First-principles data

Q: What does GGA-PBEsol give for a film, in (11-20) orientation, of InAlN2 (approximately 8 Å thick, indexed in the ordered unit cell, with Y on the outermost In sites)?
A: The ionization potential is 3.7 eV.

Q: What does GGA-PBEsol give for the (001) face of alpha-cristobalite-like carbon dioxide (#92) (4.2 Å thick)?
A: The ionization potential is 9.2 eV.

Q: What does PBE+D3 give for the (110) face of rock salt lithium chloride (12.6 Å thick)?
A: The ionization potential is 6.4 eV.

Q: What does PBE0@PBE give for a film, in (010) orientation, of gallium(III) selenide (Ga2Se3) (approx. thickness 12 Å, Te instead of the outermost Se)?
A: The ionization potential is 6.2 eV.

Task: estimate the rSCAN result for the (11-20) face of sodium yttrium sulfide (NaYS2) (#166) (3.9 Å thick).
Answer: ionization potential 5.9 eV

Q: What does HSE06@PBE give for a 2D sheet of antimony sulfide (Sb2S3) (#166) (2-layer stack)?
A: The ionization potential is 5.8 eV.

Q: What does r2SCAN+D4 give for the (010) face of Ga2AlAs3 (#44) (12.1 Å thick)?
A: The ionization potential is 5.4 eV.

Task: estimate the PBE+D3(BJ) result for a 2D sheet of InGaSeTe (#156) (3-layer stack) (remark: doubtful).
Answer: ionization potential 4.9 eV

Q: What does GGA-PBEsol give for the (10-10) face of Al6SbP2As3 (#157) (18.1 Å thick)?
A: The ionization potential is 5.3 eV.

Q: What does DFT-LDA give for the (10-10) face of wurtzite gallium antimonide (3.7 Å thick)?
A: The ionization potential is 5.1 eV.
Experiment gives GaSb (F-43m) an ionisation energy of 4.91 eV.

Q: What does GGA-PBE give for a 2D sheet of MoSeTe (remark: doubtful)?
A: The ionization potential is 5.5 eV.

Q: What does HSE06@PBE give for the (100) face of hafnia (HfO2) (#137) (5.3 Å thick)?
A: The ionization potential is 5.9 eV.

Q: What does GGA-PBE give for the (001) surface of wolframite-type ScNbO4 (P2/c) (7.6 Å film)?
A: The ionization potential is 6.5 eV.

Task: estimate the HSE06 hybrid DFT result for the (001) face of arsenopyrite-type RuSbTe (6.1 Å thick) (remark: doubtful: the step to a band edge, which was taken from another method's bands, may not hold here).
Answer: ionization potential 5.0 eV

Q: What does GGA-PBE give for the (001) face of Ba2HfO4 (#139) (20.3 Å thick)?
A: The ionization potential is 3.6 eV.

Task: estimate the GGA-PBEsol result for the (110) face of lead metastannate (PbSnO3) (#63) (12.4 Å thick).
Answer: ionization potential 5.6 eV

Q: What does GGA-PBEsol give for the (010) surface of MgSnO2 (P21/m) (3.6 Å film)?
A: The ionization potential is 4.8 eV.

Q: What does rSCAN give for a 2D sheet of ZrSSe (#156) (2-layer stack) (remark: doubtful)?
A: The ionization potential is 6.1 eV.

Q: What does SCAN give for the (010) face of SnSiO4 (#65) (12.8 Å thick)?
A: The ionization potential is 7.6 eV.

Task: estimate the GGA-PBEsol result for a 2D sheet of PbGeS3.
Answer: ionization potential 5.9 eV

Task: estimate the PBE+D3(BJ) result for the (010) face of InGa2Al2As5 (#8) (6.2 Å thick).
Answer: ionization potential 5.1 eV

Task: estimate the GGA-PBE result for the (001) surface of HfTiO4 (P2/c) (7.6 Å film).
Answer: ionization potential 6.0 eV

Task: estimate the GGA-PBEsol result for the (100) surface of Zn5S2Se2Te (Imm2) (8.0 Å film).
Answer: ionization potential 5.2 eV

Q: What does GGA-PBEsol give for the (110) face of half-Heusler ZrCoBi (10.9 Å thick)?
A: The ionization potential is 4.1 eV.